Computed values

formula, space group, case, functional, remark, result
Sr-site-substituted SrTiO3 in the perovskite structure (3 Ba per 4 f.u.), -, "lowest arrangement found, (111) film at +2% biaxial strain, space group Pm, pseudocubic axes a ≤ b ≤ c, single domain at 0 K and fixed strain", DFT-LDA, "the same calculation in r2SCAN+rVV10 missed its lab check; for one orientation of the dopants; the cell is polar, so this may be a frozen ferroelectric's response; omits the quantum motion that keeps real SrTiO3 non-polar", "effective dielectric constant perpendicular to the film plane over a ±1 MV/cm field range 60.7; induced polarization along the film normal at E = 1 MV/cm (stiffer bias polarity) 5.23 μC/cm²; capacitive energy density at 1 MV/cm (E ⊥ film plane, stiffer bias direction) 2.64 J/cm³"
splitting of an AlCl adsorbate into aluminum and chlorine adatoms on the Al3Ti(110) face terminated by its aluminum layer, -, -, harmonic transition-state theory on optB88-vdW//rev-vdW-DF2, the same calculation in rev-vdW-DF2 missed its lab check on barriers, "log10 k_fwd (s⁻¹) at 200 °C 5.3; log10 k_fwd (s⁻¹) at 300 °C 6.6; log10 k_fwd (s⁻¹) at 400 °C 7.5; log10 of the reverse reaction rate per site in s⁻¹ at unit coverages and 300 °C 9.2; log10 γ at 300 °C, γ = reaction probability per gas-surface collision 0.0"
monoclinic ZrO2, P2_1/c, "Ba substituting for Zr (Ba_Zr), growth conditions chosen to minimise the dopant's formation energy, chemical potentials of -5.63 eV (Ba) and -9.04 eV (Zr) referenced to the elements", r2SCAN with HSE06 band edges + a polaron self-interaction correction, not converged with the cell's size; not checked against measurements, formation energy at the VBM for charge state -1 6.82 eV
an isolated pair of neutral Ga and Rh atoms, -, "lowest electronic state found, relative to the separate atoms", scalar-relativistic MP2, not checked against measurements, pair potential V(r) at r = 0.8 Å 373.3 eV; pair potential V(r) at r = 0.9 Å 232.2 eV; pair potential V(r) at r = 1 Å 146.0 eV; pair potential V(r) at r = 1.1 Å 91.79 eV; pair potential V(r) at r = 1.2 Å 55.79 eV; pair potential V(r) at r = 1.3 Å 33.26 eV
gas-phase ion-pair formation e⁻ + AlH2(OSiMe3) → AlH(OSiMe3)⁺ (rearranged) + H⁻ + e⁻, -, -, PBE0-D3(BJ)//ωB97X-D3(BJ), not checked against measurements, thermodynamic energy threshold E_thr at 0 K 9.23 eV
monoclinic (P21/c) ZrO2 with Zn on 3.12% of the cation sites and compensating vacancies on 1.56% of the O sites, -, "clamped to the polar phase's (111) plane at +2% biaxial strain, in its own lowest orientation, one quasi-random Zr31ZnO63 cell", r2SCAN+rVV10, not checked against measurements, short lattice constant of the pseudocubic cell 4.982 Å; second-longest pseudocubic lattice parameter 5.130 Å; long-axis lattice parameter of the pseudocubic cell 5.338 Å
the Σ13 (52-70)[0001] symmetric tilt grain boundary in hcp Ru, -, -, DFT (PBEsol), the same calculation in r2SCAN missed its lab check, γ_GB 2.128 J/m^2
BaPtGe3, I4mm, at the r2SCAN equilibrium geometry, r2SCAN + Boltzmann transport with a constant relaxation time, this method missed its lab check on Hall coefficients for a constant mean free path; a component's sign depends on the scattering that is assumed, "ordinary R_H (B ∥ a, B → 0, 295 K) 2.76 ×10⁻¹⁰ m³/C; weak-field ordinary Hall constant at 295 K for a c-axis field (positive if hole-like) 5.42 ×10⁻¹⁰ m³/C; ordinary R_H at 295 K (low-field limit, directional average, negative if electron-like) 3.65 ×10⁻¹⁰ m³/C"